formula; symmetry; system; method; calculated band gap [eV]
Ba2Y2O5; C2/m; -1.5% uniaxial strain along [100]; ωB97X; 9.2